compound; space group; method; D_calc [g/cm3]; E_hull (compound itself excluded from the hull) [meV/atom]; cohesive energy Ec [eV per atom]; Fermi-level density of states [per eV per atom]
B4TiV; P6/mmm; DFT (r2SCAN); 4.84; 4; 6.63; 0.31
GeHfIr4Sb3Ti3; P-43m; DFT (r2SCAN); 11.03; 39; 5.92; 0.68